DFT results

[Boltzmann equation in PET-MAD, on a structure that the potential relaxed and DFT didn't, with Zn's mass set to 24.3] MgZnSiO4 in Imma, temperature: 300, grain: 20, mass of: Zn, mass: 24.3: orientationally averaged lattice thermal conductivity κ_lat with boundary scattering in 20 nm grains and one element's mass modified (ML potential, BTE, T = 300 K) = 7.52 W/m-K
[Boltzmann equation in PET-MAD, on a structure that the potential relaxed and DFT didn't, with Hf's mass set to 72.6] HfGe2O6 in P4_2/mnm, temperature: 300, grain: 20, mass of: Hf, mass: 72.6: orientationally averaged lattice thermal conductivity κ_lat with boundary scattering in 20 nm grains and one element's mass modified (ML potential, BTE, T = 300 K) = 7.05 W/m-K